{"formula": "In-Ga-Zn oxide (amorphous, 2:1:3 metal atomic ratio)", "case": "Ga atom (bonded to 5 O; 3.63 Å from the defect) at an O vacancy holding one H (charge +1; as H on metal; the missing O was bonded to 1 In and 2 Zn; nearest metals Zn at 1.8 Å, In at 2.0 Å, Zn at 2.6 Å, Zn at 3.4 Å and Zn at 3.4 Å)", "xc": "r²SCAN", "remark": "not checked against measurements; a learned potential made the glass; without the cell's charged background, about 0.2 eV higher per unit of positive charge; with the core hole its sign may differ", "initial-state Ga 1s binding-energy shift (relative to its element's mean in the defect-free film) [eV]": 0.23, "initial-state Ga 1s binding-energy shift (relative to the same atom without the defect) [eV]": 0.05}
{"formula": "silicon carbide (SiC)", "sg": "P63mc", "case": "Ga on Si's site at the C core of the Frank partial of vacancy type, 4H polytype, b = 1/4[0001], u = ⟨11-20⟩, stacking-fault plane (0001), lowest-energy core model found, linear defect density 1 per 12.3 Å", "xc": "HSE06 on r²SCAN geometries", "remark": "the same calculation in r2SCAN missed its lab check in Si; the clean core has a lower form, which was corrected for", "binding energy to the dislocation (positive if they attract, Fermi level 0.74 eV above the valence band) [eV]": 2.39, "binding energy to the dislocation (positive if they attract, Fermi level 2.27 eV above the valence band) [eV]": 0.87}
{"formula": "2H-aluminum nitride", "case": "vacancy-Sc pair (V_N–Sc_Al), lowest-energy structure taken separately for each charge", "xc": "DD-r²SCAN", "remark": "not checked against measurements", "lowest principal value of the elastic dipole (positive if it expands the crystal) (charge +1, Fermi level at the valence band top) [eV]": 3.5, "middle principal value of the elastic dipole (positive if it expands the crystal) (charge +1, Fermi level at the valence band top) [eV]": 6.1, "highest principal value of the elastic dipole (positive if it expands the crystal) (charge +1, Fermi level at the valence band top) [eV]": 8.9}
{"formula": "wet-etch step in which aqueous OH⁻ and N(CH3)4⁺ together break the Si-N bond of the SiCN model Si(CH3)(NH2)2-NHSiH3", "case": "3 more waters included explicitly, 1 mol dm⁻³ etchant with its components already associated, proceeds associatively", "xc": "ωB97M-V/SMD//B3LYP-D4", "remark": "this method missed its lab check", "Gibbs energy of the reactant complex relative to the separated reactants (25 °C) [kJ/mol]": 25.6, "Gibbs energy of the first transition state relative to the separated reactants (Si-O forms, 25 °C) [kJ/mol]": 71.3, "Gibbs energy of the intermediate relative to the separated reactants (adduct, 25 °C) [kJ/mol]": 44.4, "Gibbs energy of the second transition state relative to the separated reactants (Si-N breaks and H transfer, 25 °C) [kJ/mol]": 69.5, "Gibbs energy of the product complex relative to the separated reactants (25 °C) [kJ/mol]": -17.0}
{"formula": "interstitial Ru in amorphous Ta50N32O18", "case": "relaxation started from the biggest holes in the network, averaged over sites", "xc": "PBEsol on r²SCAN geometries", "remark": "the same calculation in r2SCAN missed its lab check; a learned potential made the glass; an estimate, as the glass settled further at some sites; other atoms move most in some hops; the glass settled further at some sites; single hops understate the barrier to diffusion", "solution energy at the easiest hop's saddle (against bulk Ru) [eV]": 2.28}
{"formula": "N on O's site with added H near the interface of amorphous SiO2 on amorphous InGaZnO4", "case": "1.3 Å into the amorphous InGaZnO4 from interface 1", "xc": "HSE", "remark": "one site in one model; includes a wider rearrangement of the stack; an unsure charge correction; the passivant doesn't stay bonded at the defect; not checked against measurements", "binding energy (positive if bound) relative to a free H atom (charge +5 before and after) [eV]": 3.21, "binding energy (positive if bound) relative to a free H atom (charge +4 before and after) [eV]": 3.11, "binding energy (positive if bound) relative to a free H atom (Fermi level at the VBM of amorphous InGaZnO4) [eV]": 5.72, "binding energy (positive if bound) relative to a free H atom (Fermi level at mid-gap of amorphous InGaZnO4) [eV]": 4.41}
{"formula": "ScAl7N8", "sg": "Cm", "case": "Re on Al's site, an ordered alloy, on the 2a site with 4 N neighbours at a mean 1.91 Å", "xc": "r²SCAN with HSE06 band edges", "remark": "a charge may not be stable", "lowest stable charge [e]": -3}
{"formula": "pristine Ru(0001)", "case": "band of the rock of CH3 bonded to C (2 modes per cell) at the reacting site before the step Et* → CH2=CH2* + H* (earlier: Et is adsorbed alone), computational cell 1.0 nm² in area", "xc": "rev-vdW-DF2", "remark": "such values missed their lab check in r2SCAN+rVV10", "harmonic wavenumber (intensity-weighted mean) [cm-1]": 970}
{"formula": "bare α-quartz SiO2(0001), closed by siloxane bridges", "case": "band of the antisymmetric Si-C stretch of CH3 bonded to Si (mixed with the rock of CH3 bonded to Si; one mode per cell) at the reacting site after the step SiMe3(NMe2) → SiMe3* + NMe2*, computational cell 1.4 nm² in area", "xc": "GGA-PBEsol", "remark": "not checked against measurements; the product may have lower forms", "infrared intensity (per cell, field normal to the surface) [km/mol]": 0.5}
{"formula": "clean (010)-oriented NiSi surface (Pnma convention, b shorter than a and c)", "case": "O atom (bonded to C and Ti) of intact adsorbed Ti(OMe)4, coverage 0.89 × 10¹⁴ cm⁻²", "xc": "RPBE ΔSCF on r²SCAN+rVV10 geometries", "remark": "its lab check passed, but had no case like this; the thin slab distorts; the surface is metastable, as it has a lower form; partly dissociated, with a bond stretched by over 18%", "core-level O 1s binding energy (from the Fermi level, calibrated to one measured line) [eV]": 531.84}
{"formula": "V_N + 2F defect close to the SiO2/GaN(1-100) interface", "case": "at a depth of 0.5 Å in the GaN from interface 1", "xc": "HSE", "remark": "one site in one model; its depth differs with its charge; not checked against measurements", "binding energy (positive if bound) relative to 2 free F atoms (charge -1 before and after) [eV]": 9.79, "binding energy (positive if bound) relative to 2 free F atoms (Fermi level at the CBM of GaN) [eV]": 9.79}
{"formula": "CoSi2", "sg": "Fm-3m", "case": "cleavage through a sheet of S on Si sites in the (111) plane, fluorite-type structure, 2.05 S per nm² or 1 per 4 primitive cells of the plane, neutral cell, cut between atomic planes 1.53 Å apart, with Si outermost on both sides", "xc": "r²SCAN+rVV10 on r²SCAN geometries", "remark": "not checked against measurements", "change in the relaxed work of separation per S atom (its segregation energy from the crystal to the new surface, negative if it embrittles) [eV]": -1.84, "relative change in the relaxed work of separation (from the pure crystal's) [%]": -15.7, "relaxed work of separation (both faces together) [J/m²]": 3.24}
{"formula": "solid C7H16BN (SMILES [BH3-][N+]12CCC(CC1)CC2)", "case": "crystal of discrete molecules, P213, 4 f.u. per primitive cell", "xc": "r²SCAN+rVV10//rev-vdW-DF2", "remark": "the same calculation in rev-vdW-DF2 missed its lab check on differences between like compounds", "static sublimation energy (no vibrations) [kJ/mol]": 96.2, "sublimation enthalpy at 298 K [kJ/mol]": 91.0}
{"formula": "reaction Ir(cod)(Cp)* → Ir(cyclo[CCH2CH2CHCHCH2CH2CH])(Cp)* + H* on Ir(111) precovered with 7.4 O per nm²", "case": "1.61 nm² cell, cod: 1,5-cyclooctadiene", "xc": "RPBE//rev-vdW-DF2", "remark": "the barrier may be too high, as the path starts above the reactants' lowest state; any barrier to entering the layer is left out", "energy of the transition state relative to the gas-phase reactant [eV]": 2.04}
{"formula": "germanium-doped α-Ga2O3, R-3c, with Ge substituting for 1.56% of the Ga atoms (6.5×10²⁰ /cm³)", "case": "periodically repeated neutral dopants, lattice constants fixed at the undoped r2SCAN values, no SOC", "xc": "r²SCAN", "remark": "the same calculation in HSE06 missed its lab check", "optical effective mass (undoped host with as many electrons in rigid bands) [m_e]": 0.374, "unscreened plasma energy (undoped host with as many electrons in rigid bands) [eV]": 1.55}
{"formula": "a Ga vacancy near the interface of pseudomorphic Al0.25Ga0.75N on GaN(0001)", "case": "3.6 Å into the GaN from interface 1, the Ga face, (0001), of GaN against Al0.25Ga0.75N, at a site bonded to 4 N", "xc": "r²SCAN", "remark": "one site in one model; shallow levels aren't counted; the defect moves or rebonds away from this site", "stable charge with the Fermi level at the VBM of GaN [e]": 3, "stable charge with the Fermi level at the CBM of GaN [e]": -3}
{"formula": "β-Si3N4 (0001) surface without adsorbates", "case": "surface Si atom (bonded to H and 3 N; 0.3 Å below the adsorbate-free surface's top heavy atom) beside reacted SiH3(NiPr2) (split into C6H14NSi (on N and Si), H (on Si) and 2 × H (on N)), coverage 0.67 × 10¹⁴ cm⁻²", "xc": "HSE06 ΔSCF on r²SCAN+rVV10 geometries", "remark": "its lab check passed, but had no case like this; the surface is metastable, as it has a lower form; other products may be lower", "core-level Si 2p3/2 binding energy (from the vacuum level of the adsorbate-free surface, calibrated to one measured line) [eV]": 106.91, "core-level Si 2p3/2 binding-energy shift (relative to the substrate's own line) [eV]": 0.10}
{"formula": "rearranged form of amorphous InGaZnO4 with OH", "case": "recoil ejection of OH from the surface, kick along the outward normal to the group OH as a whole, which has 2 O-Zn bonds to the surface and whose O lies 0.61 Å below the highest atom, 1.16 nm² cell at 0 K", "xc": "HSE06 on r²SCAN geometries", "remark": "not checked against measurements; a learned potential made the glass", "frozen-atom removal energy (to take neutral OH far away with every atom frozen) [eV]": 4.84}
{"formula": "scandium and vanadium co-doped HfO2, antipolar orthorhombic phase (Pbca), at 3.12% and 3.12% of cation sites, respectively", "case": "zero external stress, random alloy modelled by one Hf30ScVO64 SQS", "xc": "HSE06 on r²SCAN+rVV10 geometries", "remark": "not checked against measurements", "highest filled level relative to the polar Pca21 phase's (aligned at the anions) [eV]": -0.16, "lowest empty level relative to the polar Pca21 phase's (aligned at the anions) [eV]": -0.10}
{"formula": "cobalt aluminide (CoAl)", "sg": "Pm-3m", "case": "isotropic in-plane tensile strain, (100) orientation, out-of-plane lattice spacing optimized", "xc": "r²SCAN", "remark": "not checked against measurements; run without spin, though a magnetic state lies lower at the highest stress; in r2SCAN an instability sets in before the peak", "ideal biaxial strength (first peak of the true stress) [GPa]": 35.8, "engineering biaxial strain at the peak stress [%]": 20, "ratio of the ideal strength to the biaxial modulus": 0.094}
{"formula": "wurtzite Al0.86Sc0.14N(0001) film sandwiched between N-terminated NbN(111) electrodes under short-circuit conditions", "case": "8 cation planes thick, ordered alloy with zigzag chains of the rarer cation, rock-salt NbN strained to fit the film, single domain, at the interface that the polarization points toward", "xc": "r²SCAN+rVV10", "remark": "not checked against measurements; an electrode reconstructed; an interface reacted", "distance from the film's outermost cations to the electrode's first plane [Å]": 1.89, "buckling of the electrode's first plane [Å]": 0.29, "Bader charge of the nearer half of the electrode [e/nm²]": -5.10, "mean Bader charge of the film's outermost N [e]": -2.29, "greatest height of the film's N beyond its outermost cations [Å]": -0.45}
{"formula": "hexagonal La2O3", "sg": "P-3m1", "case": "Al on La's site next to Sr on La's site, charge 0, spin 1/2, about C1 symmetry, nucleus: Sr with 6 O at 2.39 to 2.81 Å, part of the defect, 5.46 Å from the atom with the most spin", "xc": "DD-PBE0 on HSE06 geometries", "remark": "a lower, rearranged state exists; the isotropic part lacks core polarization", "isotropic ⁸⁷Sr hyperfine coupling a [MHz]": 0.25, "axial ⁸⁷Sr hyperfine coupling b (A∥ = a + 2b) [MHz]": -0.06}
{"formula": "cobalt (Co)", "sg": "P63/mmc", "case": "cleavage through a sheet of interstitial He in the (0001) plane, 4.78 He atoms/nm² (1 per 4 primitive surface cells), charge-neutral supercell, cleaved between atomic layers 1.98 Å apart, He on the relaxed cleavage surface", "xc": "GGA-PBEsol", "remark": "the height means little; the guest has left the surface", "height of He above the outermost host atom [Å]": 4.77}
{"formula": "AsH3 on C-type (bixbyite) Y2O3(111) after fluorination to 3.1 bridging F per square nanometre", "case": "associative (non-dissociative) adsorption at 0.52 nm⁻²", "xc": "rev-vdW-DF2//r²SCAN+rVV10", "remark": "not checked against measurements", "adsorption energy (negative if bound) [eV]": -0.44}
{"formula": "diffusion of Br along the Rh(111)–α-Al2O3(0001) coincidence boundary, Al2O3 being Al-terminated", "case": "near-coincidence 3:1 cell, rotated through 30°, Al2O3 layer under -2.2% and -2.2% in-plane strain", "xc": "RPBE", "remark": "the same calculation in r2SCAN missed its lab check; an idealized interface; the cell's two interfaces act on each other across the thin layer", "migration barrier of the pair of substitutional Br and a vacancy on Rh sites (along [-101]) [eV]": 1.85, "migration barrier of the pair of substitutional Br and a vacancy on Rh sites (along [1-21]) [eV]": 1.85}
{"formula": "a-Ta3N5", "case": "reaction Ta-N + HCl → Ta-Cl + H-N of one molecule with one Ta-N bond, isolated glass, no molecule, typical Ta–N bond 2.06 Å, attacked Ta with 5 N, leaving N bonded to 4 Ta, angles to the bond 100°, 112° and 134°", "xc": "r²SCAN+rVV10", "remark": "a learned potential made the glass", "Bader charge of the attacked Ta [e]": 2.57, "Bader charge of the leaving N [e]": -1.61}
{"formula": "Mo(110), with half a layer of O in threefold hollows (2×1)", "case": "one impact of a neutral 25 eV Xe atom, incident along the normal, aimed at a point 0.1 Å from the highest Mo atom, on a line that passes 1.77 Å from O 1.1 Å above the top and 1.78 Å from O 1.1 Å above the top, slab at 0 K", "xc": "r²SCAN molecular dynamics", "remark": "one trajectory, not a mean", "greatest depth of the Xe (below the host's highest atom, negative above it) [Å]": -1.49, "closest approach of the projectile to any Mo atom [Å]": 1.93, "closest approach of the projectile to any O atom [Å]": 2.31, "greatest recoil energy of any of the slab's Mo atoms [eV]": 12.78, "greatest recoil energy of any of the slab's O atoms [eV]": 1.00}
{"formula": "adlayer of MeCp on Si-terminated HfSi(210) (axes b < c < a)", "case": "slab area 2.14 × 10⁻¹⁴ cm² per cell", "xc": "optB88-vdW//rev-vdW-DF2", "remark": "not checked against measurements; a forced packing, past saturation", "mean formation energy per adsorbate (4.2 per nm², against CH4(g) and H2(g)) [eV]": 5.83}
{"formula": "reactant complex of the gas-phase insertion NbH3Cp2 + SiCl2 → NbH2(SiHCl2)Cp2", "case": "spin singlet", "xc": "ωB97M-V//ωB97X-D3(BJ)", "remark": "not checked against measurements", "enthalpy at 298 K relative to the separated reactants [kJ/mol]": -74.8}
{"formula": "ferroelectric orthorhombic hafnium oxide", "case": "H-Sr pair (H_i–Sr_Hf), C1 geometry, q = -3", "xc": "RPBE at r²SCAN's lattice", "mean distance from H to 2 Hf neighbours (for the defect's H) [Å]": 2.021}
{"formula": "dissociation of adsorbed CH3C(CH3)CH3 into adsorbed CH3C(CH2)CH3 and H on N-covered, Si-terminated tetragonal WSi2(112) (7.2 N nm⁻²)", "case": "slab area 1.24 × 10⁻¹⁴ cm² per cell", "xc": "optB88-vdW//rev-vdW-DF2", "remark": "the same calculation in rev-vdW-DF2 missed its lab check on clean surfaces' barriers; the surface itself rearranges", "activation barrier from the adsorbed reactant [eV]": 1.65, "reverse activation barrier from the separately adsorbed products [eV]": 1.42, "energy of the transition state less that on the clean surface, both relative to the gas [eV]": -0.27}
{"formula": "reaction intermediate for cleavage of the In–N bond in InF2(H2O)-NHIn(OH)2(H2O) (InN cluster model) by H3PO4 in aqueous solution", "case": "3 further explicit waters, etchant at 1 mol/L, a path on which the metal first binds the new group; at this point: with the bond whole and a new group other than water on the metal", "xc": "B3LYP-D4/C-PCM", "In-N distance (bond to the leaving group) [Å]": 2.192}